Simulation summary

| Crystal | Case | Theory | Remark | Result |
|---|---|---|---|---|
| an O vacancy near the interface of amorphous HfO2 on amorphous In3GaZn2O8 | 2.9 Å into the amorphous In3GaZn2O8 from interface 1, at a site bonded to 2 Ga + 2 In | HISS | one site in one model; a metastable level in HSE06; the glass itself may hold the carrier; a charge may be bound only by the small cell; the same calculation in HSE06 missed its lab check | ε(+1/0) − E_VBM, a-In₃GaZn₂O₈ 2.92 eV |
| missing O atom near the interface of amorphous Al₂O₃ with amorphous In₃GaZn₂O₈ | d = 4.2 Å from interface 1 into a-Al₂O₃, local coordination 3 × Al | HISS | one site in one model; one charge is only metastable; not converged with the cell's size; a lower structure may be missing; the same calculation in HSE06 missed its lab check | ε(+2/+1) − E_VBM, a-In₃GaZn₂O₈ 4.61 eV; ε(+2/0) − E_VBM, a-In₃GaZn₂O₈ 4.48 eV |